At the r2SCAN meta-GGA level, an In atom (bonded to 5 O at 2.06 to 2.26 Å) in InGaZnO4 in the amorphous phase (quenched sample no. 8, free of defects) (remark: such values missed their lab check, which had only other elements; a learned potential made the glass) shows a quadrupole coupling C_Q of ¹¹⁵In of -225 MHz and a field-gradient asymmetry η of 0.67.